DFT results

compound  symmetry  method  reflectance (450 nm) [%]  reflectance (550 nm) [%]  reflectance (633 nm) [%]  reflectance (650 nm) [%]
Mn  Im-3m, No. 229  DFT-r2SCAN  30  36  33  31